First-principles data

Task: estimate the DFT-r2SCAN result for substitutional mercury on the gold site (site 1 of 2) in La2Au3Ag intermetallic (space group No. 69) (1 in every 18 substituted).
Answer: energy of substitution 0.42 eV